Calculated properties

* CoCr3, (001) film, thickness ≈ 8 Å, indexed as {110} in the underlying cubic cell, Ni substituted for the outermost Co: r2SCAN meta-GGA (remark: doubtful) net magnetic moment 0.84 μB per atom